First-principles data

a-SiO₂ with an OH site density of 4.1 sites/nm², reaction Mo(CO)6 → Mo(CO)5* + CO at a full inhibitor layer of 2,2,6,6-tetramethyl-3,5-heptanedione (enol) (bound by Hthd + OH* → C11H19O2* + H2O; 1.4 per nm²), less one molecule per cell,, surface cell area 1.45 nm², p = 10 Pa by transition-state theory on ωB97M-V//r²SCAN+rVV10 (remark: not checked against measurements; one patch of a glass that a learned potential made; the slab has a lower form; with estimated vibrations) -> Arrhenius desorption energy E_des of the gaseous product, T = 250 °C 0.19 eV, log10 k in s⁻¹ for the product desorption step at 250 °C 11.6